First-principles data

Compound; System; Functional; Remark; E(0/-1) − EV, with EV of amorphous Al2O3 [eV]
an O vacancy with added F near the interface of amorphous Al2O3 on amorphous SiO2; 2.1 Å into the amorphous Al2O3 from interface 1; r2SCAN; "one site in one model; a metastable level in HSE06; includes a wider rearrangement of the stack; the same calculation in HSE06 missed its lab check"; 3.37